Computed values

MgHfAgZn (space group F-43m) by r²SCAN -> cell volume per atom 18 Å³ per atom